According to transition-state theory on r²SCAN+rVV10, the reaction O-H* + HfCp(OMe)3 → O-Hf(OMe)3* + CpH (HfCp(OMe)3 = (cyclopentadienyl)trimethoxohafnium) at a full inhibitor layer of acetic acid (bound by AcOH + OH* → C2H3O2* + H2O; 6.7 per nm²), less one molecule per cell, on non-crystalline HfO₂ with 6.7 surface OH groups per square nanometer (1.19 nm² cell, gas at 10 Pa) (remark: not checked against measurements; a surface atom is drawn up, over an unknown barrier; an unconfirmed saddle; one patch of a glass that a learned potential made; with estimated vibrations) has a log10 of the prefactor of the reaction from the adsorbed state in s⁻¹ (250 °C) of 7.3 and a log10 of the rate constant of the reaction from the adsorbed state in s⁻¹ (250 °C) of -7.5.

At the rev-vdW-DF2//r²SCAN+rVV10 level, the reaction Ru(cymene)(chd) → Ru(chd)* + cymene* (Ru(cymene)(chd) = (1,3-cyclohexadiene)(p-cymene)ruthenium) at a full inhibitor layer of butanethiol (bound by BuSH → C4H9S* + ½ H2; 5.6 per nm²), less one molecule per cell, on pristine TiN(100) (1.78 nm² cell) (remark: not checked against measurements; a surface atom is drawn up, over an unknown barrier; from a constrained structure, not a true saddle; its electronic state is in doubt; the reference layer relaxed to a lower form) shows a transition-state energy (relative to the separated reactants) of 6.51 eV, an activation barrier (from the adsorbed state) of 7.12 eV and a shift of the transition-state energy by the inhibitor (inhibited less uninhibited surface, each at its best site) of 6.49 eV.

At the transition-state theory on optB88-vdW//r²SCAN+rVV10 level, the reaction O-H* + Ru(acac)2(CO)2 → O-Ru(acac)(CO)2* + Hacac (Ru(acac)2(CO)2 = bis(acetylacetonato)dicarbonylruthenium) on amorphous Al2O3 with 7.2 OH per nm² (2.22 nm² cell, gas at 10 Pa) (remark: not checked against measurements; one patch of a glass that a learned potential made; the slab has a lower form) shows a Arrhenius activation energy of desorption of the gaseous product (250 °C) of 1.52 eV and a log10 of the rate constant of desorption of the gaseous product in s⁻¹ (250 °C) of 4.3.

According to optB88-vdW//r²SCAN+rVV10, the reaction [C6H6N]* + HfCl4 → Cl* + [C6H6N]HfCl3 at a full inhibitor layer of aniline (bound by aniline → C6H6N* + ½ H2; 3.5 per nm²) on W(110), with half a layer of O in threefold hollows (2×1) (1.70 nm² cell) (remark: not checked against measurements; from a constrained structure, not a true saddle; the top may be a constrained point on the way into the layer) has a transition-state energy (relative to the separated reactants) of 1.04 eV.

At the rev-vdW-DF2//r²SCAN+rVV10 level, the reaction [C4H9S]* + Ru(EtCp)2 → EtCp* + [C4H9S]Ru(EtCp) (Ru(EtCp)2 = bis(ethylcyclopentadienyl)ruthenium) at a full inhibitor layer of butanethiol (bound by BuSH + OH* → C4H9S* + H2O; 3.8 per nm²), less one molecule per cell, on model Ru native oxide: disordered RuO₂ overlayer on Ru(0001), 3.8 OH per nm² (1.57 nm² cell) (remark: not checked against measurements; from a constrained structure, not a true saddle; its electronic state is in doubt; one patch of a glass that a learned potential made; the reference layer relaxed to a lower form) shows a transition-state energy (relative to the separated reactants) of 2.11 eV and an activation barrier (from the adsorbed state) of 2.93 eV.

At the transition-state theory on rev-vdW-DF2//r²SCAN+rVV10 level, the reaction [C7H17NO2Si]H* + Ru(EtCp)2 → [C7H17NO2Si]Ru(EtCp)* + EtCpH (Ru(EtCp)2 = bis(ethylcyclopentadienyl)ruthenium) at a full inhibitor layer of (3-aminopropyl)triethoxysilane (bound by APTES + H* → SiC7H18NO2* + C2H6O; 1.4 per nm²) on non-crystalline SiO₂ with 4.1 surface OH groups per square nanometer (1.45 nm² cell, gas at 10 Pa) (remark: not checked against measurements; an unconfirmed saddle; one patch of a glass that a learned potential made; the separated products may be too high; the slab has a lower form; with estimated vibrations) shows a log10 of the net rate per site in s⁻¹, ignoring competing reactions (150 °C) of -24.6, a log10 of the net rate per site in s⁻¹, ignoring competing reactions (250 °C) of -19.8 and a log10 of the net rate per site in s⁻¹, ignoring competing reactions (350 °C) of -17.1.

According to rev-vdW-DF2//r²SCAN+rVV10, the reaction MoO2Cl2 → MoO2Cl* + Cl* at a full inhibitor layer of butanethiol (bound by BuSH → C4H9S* + ½ H2; 5.0 per nm²), less one molecule per cell, on (110) face of molybdenum with a half monolayer of atomic oxygen adsorbed in threefold hollow positions (2×1 periodicity) (1.82 nm² cell) (remark: not checked against measurements; from a constrained structure, not a true saddle; the reference layer relaxed to a lower form; the top may be a constrained point on the way into the layer) has a transition-state energy (relative to the separated reactants) of -0.03 eV and a shift of the transition-state energy by the inhibitor (inhibited less uninhibited surface, each at its best site) of 1.67 eV.

At the r²SCAN+rVV10 level, the reaction Hf(NMe2)4 → Hf(NMe2)3* + NMe2* (Hf(NMe2)4 = tetrakis(dimethylamido)hafnium) at a full inhibitor layer of aniline (bound by aniline → C6H6N* + ½ H2; 3.3 per nm²) on bare Ru(101̄0) slab (0.92 nm² cell) (remark: not checked against measurements; crowded by its periodic images; r2SCAN+rVV10's magnetism here may be an artefact; the inhibitors move aside, over an unknown barrier) shows an activation barrier (from the adsorbed state) of 2.80 eV.

According to rev-vdW-DF2//r²SCAN+rVV10, dicarbonyl(cyclopentadienyl)cobalt adsorbed on a full inhibitor layer of butanethiol (bound by BuSH → C4H9S* + ½ H2; 6.1 per nm²) on bare Cu(111) slab (1.48 nm² cell) (remark: not checked against measurements) has a molecular adsorption energy (negative if bound) of -0.35 eV.

At the r²SCAN+rVV10 level, H2 adsorbed on β-Si3N4(0001) with 6.0 OH and 6.0 NH per nm², carrying the product of Mo(cht)(CO)3 → Mo(cht)(CO)2* + CO (1.50 nm² cell) (remark: the precursor's own reaction is doubtful; the slab has a lower form) shows a shortest distance from the molecule's H to the surface's O of 2.73 Å and a net Bader charge of the adsorbed molecule of 0.00 e.

At the HSE06-D3(BJ)//r²SCAN+rVV10 level, the reaction [C6H5N]H* + MoO2Cl2 → [C6H5N]MoOCl2(OH)* at a full inhibitor layer of aniline (bound by aniline + OH* → C6H6N* + H2O; 3.6 per nm²) on (0001) surface of wurtzite CoO bearing 5.7 bridging OH groups per square nanometre, representing cobalt native oxide (1.40 nm² cell) (remark: not checked against measurements; an unconfirmed saddle; its electronic state is in doubt) shows a transition-state energy (relative to the separated reactants) of 0.53 eV and an activation barrier (from the adsorbed state) of 2.47 eV.

At the r²SCAN+rVV10 level, the reaction O-H* + MoO2Cl2 → O-MoO2Cl* + HCl at a full inhibitor layer of 3-hexyne (bound by hexyne + H* → C6H11*; 2.7 per nm²), less one molecule per cell, on amorphous WO3 with 4.1 OH per nm² (a model of tungsten's native oxide) (1.46 nm² cell) (remark: one patch of a glass that a learned potential made) shows a reacting H-Cl distance at the transition state of 1.46 Å, a reacting Mo-O distance at the transition state of 1.94 Å, a reacting O-H distance at the transition state of 1.29 Å and a reacting Mo-Cl distance at the transition state of 2.89 Å.

According to transition-state theory on HSE06-D3(BJ)//r²SCAN+rVV10, the reaction MoO2Cl2 → MoO2Cl* + Cl* (opening one of the surface's Si-Ge bonds) on Si₀.₅Ge₀.₅(100) carrying OH on the Si and H on the Ge of each dimer, alternately on either side of the row (1.22 nm² cell, gas at 10 Pa) (remark: r2SCAN+rVV10 missed its lab check on sticking probabilities; a lower, reacted state exists; a structure isn't fully relaxed; its electronic state is in doubt; one random arrangement of the alloy; other bonds change too; the product can fall back, so it assumes a further step that takes 1 s; with estimated vibrations) has a log10 of the net rate per site in s⁻¹, ignoring competing reactions (150 °C) of -1.6, a log10 of the net rate per site in s⁻¹, ignoring competing reactions (250 °C) of -4.0, a log10 of the net rate per site in s⁻¹, ignoring competing reactions (350 °C) of -5.6 and a log10 of the net rate per site in s⁻¹, ignoring competing reactions (450 °C) of -6.7.

According to optB88-vdW//r²SCAN+rVV10, the reaction Co(C5H5)* + H2 → CoH(C5H5)* + H* (with that H on an atom that held the fragment) on Cu2O(100) with 5.6 bridging OH per nm² (a model of copper's native oxide), carrying the product of O-H* + CoCp2 → O-Co(C5H5)* + CpH (1.43 nm² cell) (remark: not checked against measurements; a bond of the adsorbed molecule is much longer than in the gas; a spin crossing wasn't calculated; the precursor's own reaction is doubtful) has an activation barrier (from the adsorbed state) of 0.72 eV.

According to r²SCAN+rVV10, HfCl4 adsorbed on a full inhibitor layer of butanethiol (bound by BuSH → C4H9S* + ½ H2; 5.7 per nm²), less one molecule per cell, on bare Ir(111) (1.59 nm² cell) (remark: not checked against measurements) has a molecular adsorption energy (negative if bound) of -1.06 eV.

According to RPBE//r²SCAN+rVV10, the reaction Ru(dmbd)(CO)3 → Ru(dmbd)(CO)2* + CO* (Ru(dmbd)(CO)3 = tricarbonyl(2,3-dimethylbutadiene)ruthenium) on bare cubic TaN(100), distorted (1.54 nm² cell) (remark: r2SCAN+rVV10 missed its lab check on barriers; a lower path may exist; a structure isn't fully relaxed; an unconfirmed saddle; its electronic state is in doubt; the ideal slab's distortion is peculiar to this cell) has a transition-state energy (relative to the separated reactants) of 0.07 eV.